With TM, we obtain for CaCuP₂ (No. 63) a density of states within about 0.2 eV of the Fermi level of 0.260 states/eV per atom.
Calculations on neutral interstitial cobalt in Co₉B₂Ge₄ (No. 121) (cell size N_atoms = 30) with HISS yield a density of states within about 0.4 eV of the Fermi level of 0.146 states/eV per atom, a spin polarisation near the Fermi level of 19.09 %, a net spin moment of the cell of 21 μB and a largest spin moment on one atom of 1.672 μB.
With r²SCAN+rVV10, we obtain for CaV₃O₈ (110) (No. 12) (slab thickness = 9.3 Å) an electron affinity of 4.69 eV.
Calculations on neutral antisite molybdenum on the titanium sublattice (6-fold site) in Ti₂Mo₂S₇Te (No. 156) (cell size N_atoms = 36) with HSE06+D3(BJ) (remark: doubtful) yield a net spin moment of the cell of 2.99 μB.
With LDA, we obtain for FePd₃Cu (100) (No. 63) (slab thickness = 7.8 Å) (remark: doubtful: it includes the strain energy of another functional's geometry) a surface energy of 2.29 J/m2.
With PET-MAD-S 1.6 (machine-learned potential), we obtain for Ca₂Pd₃Sb₂ (No. 12) a shear modulus (Hill average) of 28.06 GPa, a Young's modulus (Hill average) of 74.98 GPa, a Poisson's ratio (Hill average) of 0.336, a longitudinal speed of sound in a polycrystal of 4.021 km/s, a transverse speed of sound in a polycrystal of 1.997 km/s and an elastic Debye temperature of 239.3 K.
With r²SCAN0, we obtain for Ag substituting for Ca (site 2 of 2) in two-layer pseudowollastonite (CaSiO3) (C2/c) (1 in 6) a calculated gap between filled and empty levels of 3.630 eV, a net spin moment of the cell of 1 μB and a largest spin moment on one atom of 0.613 μB.
With SG4, we obtain for a neutral Pt-on-Cu antisite (site 1 of 6) in Pt2Cu3 (Pm) (30-atom cell) a density of states within about 0.4 eV of the Fermi level of 0.646 states/eV per atom.